Simulation summary

(100) VO surface in P4/nmm, film 4.2 angstroms in thickness; DFT (LDA); work function 3.88 eV
NbIr₅Ga₄ in P4/mmm; SOGGA (remark: doubtful: it includes the strain energy of another functional's geometry); formation energy -0.49 eV per atom
SrIrZnSn in R3m, Sn-site Pb (Pb_Sn), 1/8 substitution; DFT-HSE06; density of states within about 0.4 eV of the Fermi level 0.340 states/eV per atom
ZrTiI4, neutral Ti-on-Zr antisite in a sheet, 36-atom cell, from the pure elements; DFT-PBEsol; formation energy 0.56 eV
LaZn₂GeN in Cmcm; DFT-PBEsol; formation energy -0.59 eV per atom
ordered SrMg₀.₂₅Zn₀.₇₅ in Pmm2; DFT-r2SCAN; density of states within about 0.4 eV of the Fermi level 0.846 states/eV per atom
Ga₂BN₃ in Imm2, neutral Ga-on-B antisite (Ga_B), 30 atoms per supercell; DFT-r2SCAN; mean outward shift of the defect site's first shell of neighbours 0.261 Å; largest shift of a host atom 0.281 Å
ordered Hf₀.₆Ti₀.₄Se₂ in C2/m, atomically thin sheet, 1L; HSE06+D3; calculated smallest direct gap 0.752 eV